Calculated properties

Mn₃ZnO₇ [R3̄, No. 148] was studied in r²SCAN+U, where its abs(CQ) for Mn equals 13.1 MHz and its max. NQR freq. (Mn) equals 3.50 MHz.

Within r2SCAN meta-GGA, niobium monoboride (NbB) [Pnma, No. 62] is found to have an abs(CQ) for B of 0.372 MHz and a max. NQR freq. (B) of 0.198 MHz.

C32H24N2O2 [P-1] was studied in r²SCAN+rVV10, where its abs(CQ) for N equals 4.88 MHz and its max. NQR freq. (N) equals 3.97 MHz.

AlPd₅V [P4/mmm, No. 123] was studied in r2SCAN meta-GGA, where its abs(CQ) for Al equals 1.92 MHz and its max. NQR freq. (Al) equals 0.576 MHz.